DFT (PBEsol) gives AlGaRe₂Si₂ (P4mm) ((1+1) SL) a formation energy of -0.4 eV per atom.
r2SCAN meta-GGA gives Hf6CN (P312) a volume of 18 Å³ per atom.
DFT (PBEsol) predicts that D019 SnTi₃ has a volume of 17 Å³ per atom.
HSE06 hybrid DFT gives SSeTi₂ (P3̄m1) ((4+4) SL) a calculated band gap of 0.0 eV.